Computed values

At the r2SCAN+rVV10 level, CsK2Au3Sb2 (R-3m) shows a density ρ of 6.98 g cm⁻³, an energy relative to competing phases of -18 meV/atom and a cohesive energy per atom of 3.00 eV per atom. According to r²SCAN, RuSn (P213) has a shear modulus of elasticity of 81.6 GPa and a modulus of elasticity in tension of 211 GPa. According to r2SCAN+rVV10, monoclinic Cu<sub>2</sub>CdSnTe<sub>2</sub>S<sub>2</sub> (C2) has a heat of formation of -0.4 eV per atom. At the r²SCAN level, the (111) facet of orthorhombic MnAl<sub>3</sub> (Cmcm) shows a work function of 4.3 eV. According to r²SCAN, Nb3H2 (C2/m) has a cell volume per atom of 12 A^3/atom. According to r²SCAN, tetragonal MgGaAlTe<sub>4</sub> (I-4) has a bulk modulus of 30 GPa. At the r²SCAN level, Hf3MoN4 (Pm-3m) (no spin) shows a bulk modulus of 293 GPa. According to r²SCAN, β-LiGaO<sub>2</sub> has a heat of formation of -2.2 eV per atom. According to the RPA on formation and cohesion (on r2SCAN's orbitals), tetragonal LaPdGa<sub>3</sub> (I-4m2) has a ΔE<sub>f</sub>^RPA of -0.744 eV per atom. At the HSE level, Ca2BiInO6 (R3) shows a theoretical minimum direct energy gap of 2.54 eV and a theoretical band gap including spin-orbit coupling of 2.52 eV. At the r²SCAN level, rhombohedral Li<sub>3</sub>Mg<sub>5</sub>GeSb<sub>3</sub> (R3m) shows a density ρ of 3.41 g cm⁻³, an energy relative to competing phases of 15 meV/atom and a cohesive energy per atom of 2.67 eV per atom. At the r²SCAN level, monoclinic Th<sub>2</sub>NiSi<sub>2</sub> (C2/m) shows a heat of formation of -0.8 eV per atom.